At the LDA level, trigonal Fe$_5$Pb [P$\bar{3}$m1, No. 164] shows a magnetic moment of 2.00 μB per atom.